DFT results

According to rev-vdW-DF2, the band of the rock of CH3 bonded to Si (mixed with the antisymmetric Si-C stretch of CH3 bonded to Si; the 2nd highest in wavenumber of 3 such; 2 modes per cell) at the reacting site before the step O-SiMe3* + [AlMe2(OiPr)]2 → O-Al2Me3(OiPr)2* + SiMe4 (earlier: SiMe3(NMe2) binds at O-H and loses NMe2 as HNMe2) on α-cristobalite SiO2(101) with 4.9 single silanols per nm² (1.6 nm² cell) (remark: not checked against measurements) has an IR intensity per cell with the field normal to the surface of 0.4 km/mol.